Calculated properties

compound	symmetry	case	method	relative total energy (P63/m phase taken as zero) [meV per atom]
beta-trisilicon tetranitride	P63/m	initial structure: P63	r²SCAN	0.02